First-principles data

When the asymmetric 43.1° grain boundary (3 -15 5)/(13 -9 3) (Σ37) in L12 Al3Sc is calculated with LAK + Landauer transport (remark: the same calculation in r2SCAN missed its lab check on pure metals' clean boundaries), the specific resistance is 1.95 fΩ m², the mean electron reflection probability (incident from the (3 -15 5) grain) is 53.0 %, the mean electron reflection probability (incident from the (13 -9 3) grain) is 52.3 % and the Landauer conductance per area is 0.2695 ×10¹⁵ S/m². We ran r²SCAN + Landauer transport on the fcc Cu/fcc Rh (111) interface (stacking from bottom to top, 16:13 coincidence cell, strain ≤ 2.2%, close-packed rows rotated by 14° from one crystal to the next) (remark: this method missed its lab check; an idealized interface; it has moments that may be an artifact) and found that its specific resistance is 0.461 fΩ m², its mean electron reflection probability (incident from the lower Cu) is 21.5 %, its mean electron reflection probability (incident from the upper Rh) is 59.5 % and its Landauer conductance per area is 0.8781 ×10¹⁵ S/m². We ran PBEsol + Landauer transport on the bcc Mo(110) / B20 PdAl(001) junction (listed from the bottom up, matched at 20:6 surface cells, strained by up to 0.9%, each crystal's close-packed rows turned from the last one's by 5°) (remark: the same calculation in r2SCAN missed its lab check on sharp joins of pure metals; an idealized interface) and found that its specific resistance is 3.22 fΩ m², its mean electron reflection probability (incident from the lower Mo) is 82.9 %, its mean electron reflection probability (incident from the upper PdAl) is 47.4 % and its Landauer conductance per area is 0.2025 ×10¹⁵ S/m². We ran r²SCAN + Landauer transport on the fcc Rh(111) / fcc Ir(111) junction (mean of 3 small samples, listed from the bottom up, strained by up to 0.6%, close-packed rows parallel, with about 50% of the atoms exchanged at random between the two interfacial planes) (remark: this method missed its lab check on sharp joins of pure metals; the mixing is imposed, and needn't be stable; it has moments that may be an artifact) and found that its specific resistance is 0.0782 fΩ m². When the Σ59 (7-13)[11-2] symmetric tilt grain boundary in rock-salt HfN is calculated with LAK + Landauer transport (remark: the same calculation in r2SCAN missed its lab check on pure metals' clean boundaries), the specific resistance is 1.87 fΩ m², the mean electron reflection probability is 67.6 % and the Landauer conductance per area is 0.3613 ×10¹⁵ S/m². When the asymmetric 43.2° grain boundary (5 -8 4)/(-10 -2 1) (Σ35) in fluorite AuAl2 is calculated with r²SCAN + Landauer transport (remark: this method missed its lab check on pure metals' clean boundaries; may not be converged), the specific resistance is 1.15 fΩ m², the mean electron reflection probability (incident from the (5 -8 4) grain) is 46.0 %, the mean electron reflection probability (incident from the (-10 -2 1) grain) is 45.6 % and the Landauer conductance per area is 0.3999 ×10¹⁵ S/m². We ran PBEsol + Landauer transport on the CsCl-type IrAl(110) / about 10 Å of melt-quenched TaN / CsCl-type IrAl(110) junction (the lowest in energy of 3 small samples, listed from the bottom up, close-packed rows parallel) (remark: the same calculation in r2SCAN missed its lab check on sharp joins of pure metals; a learned potential made the glass) and found that its specific resistance is 15.1 fΩ m², its mean electron reflection probability is 83.1 % and its Landauer conductance per area is 0.05491 ×10¹⁵ S/m². We ran LAK + Landauer transport on the Si-terminated fluorite CoSi2(111) / 7 atomic planes of Ta-terminated rock-salt TaN(111) / Si-terminated fluorite CoSi2(111) junction (lowest layer named first, shared in-plane supercell holding 9:13:9 surface cells, peak strain 0.4%, angle between close-packed rows across the lower interface 14°, across the upper 14°, metal on both sides oriented alike) (remark: the same calculation in r2SCAN missed its lab check on sharp joins of pure metals; an idealized interface; a lower structure may exist) and found that its specific resistance is 6.42 fΩ m², its mean electron reflection probability is 84.0 % and its Landauer conductance per area is 0.1308 ×10¹⁵ S/m². We ran r²SCAN + Landauer transport on the asymmetric 50.1° grain boundary (2 -3 0)/(-2 8 -7) (Σ39) in CsCl-type NiAl (remark: this method missed its lab check on pure metals' clean boundaries; a form of nearly equal energy has another resistance) and found that its specific resistance is 0.743 fΩ m², its mean electron reflection probability (incident from the (2 -3 0) grain) is 42.9 %, its mean electron reflection probability (incident from the (-2 8 -7) grain) is 43.9 % and its Landauer conductance per area is 0.5841 ×10¹⁵ S/m². We ran LAK + Landauer transport on the Σ3 asymmetric tilt grain boundary in face-centred cubic aluminum that joins an (11-1) plane to an (-1-15) plane about the [1-10] tilt axis (remark: the same calculation in r2SCAN missed its lab check) and found that its specific resistance is 0.243 fΩ m², its mean electron reflection probability (incident from the (11-1) grain) is 23.6 %, its mean electron reflection probability (incident from the (-1-15) grain) is 27.0 % and its Landauer conductance per area is 1.043 ×10¹⁵ S/m². We ran PBEsol + Landauer transport on the Σ13 (510)[001] symmetric tilt grain boundary in bcc Nb (remark: the same calculation in r2SCAN missed its lab check) and found that its specific resistance is 0.434 fΩ m², its mean electron reflection probability is 45.8 % and its Landauer conductance per area is 1.056 ×10¹⁵ S/m². We ran LAK + Landauer transport on the FCC Cu (111)/B20 PtAl (001) heterostructure (stacking from bottom to top, 17:4 coincidence cell, strain ≤ 1.9%, close-packed rows rotated by 6° from one crystal to the next) (remark: the same calculation in r2SCAN missed its lab check on sharp joins of pure metals; an idealized interface; sensitive to the cell, as the crystal has few channels) and found that its specific resistance is 7.16 fΩ m², its mean electron reflection probability (incident from the lower Cu) is 91.2 %, its mean electron reflection probability (incident from the upper PtAl) is 49.9 % and its Landauer conductance per area is 0.09852 ×10¹⁵ S/m². When the hcp Ru(0001)/NaCl-type TaN(001)/hcp Ru(0001) double interface enclosing 4 atomic planes of TaN (bottom layer first, near-coincidence cell with 15, 10 and 15 surface unit cells, strain no more than 1.8%, twist angles between neighbouring crystals' close-packed directions θ1 = 4°, θ2 = 4°) is calculated with PBEsol + Landauer transport (remark: the same calculation in r2SCAN missed its lab check on sharp joins of pure metals; an idealized interface), the specific resistance is 5.00 fΩ m², the mean electron reflection probability is 89.3 % and the Landauer conductance per area is 0.1788 ×10¹⁵ S/m². We ran PBEsol + Landauer transport on the Σ9 (110)/(-7-78)[1-10] asymmetric tilt grain boundary in bcc W (remark: the same calculation in r2SCAN missed its lab check) and found that its specific resistance is 1.58 fΩ m², its mean electron reflection probability (incident from the (110) grain) is 57.8 %, its mean electron reflection probability (incident from the (-7-78) grain) is 60.1 % and its Landauer conductance per area is 0.3724 ×10¹⁵ S/m². We ran LAK + Landauer transport on the (11-27)[1-100] symmetric tilt grain boundary in hcp Ru (remark: the same calculation in r2SCAN missed its lab check) and found that its specific resistance is 0.746 fΩ m², its mean electron reflection probability is 56.8 % and its Landauer conductance per area is 0.7619 ×10¹⁵ S/m². When the fcc Cu(111) / 7 atomic planes of Ta-terminated rock-salt TaN(111) / 4 atomic planes of hcp Ru(0001) / fcc Cu(111) junction (listed from the bottom up, matched at 13:9:12:13 surface cells, strained by up to 1.6%, each crystal's close-packed rows turned from the last one's by 14° then 30° then 16°, the two leads aligned) is calculated with r²SCAN + Landauer transport (remark: this method missed its lab check on sharp joins of pure metals; an idealized interface; a lower structure may exist), the specific resistance is 2.66 fΩ m², the mean electron reflection probability is 74.7 % and the Landauer conductance per area is 0.2809 ×10¹⁵ S/m².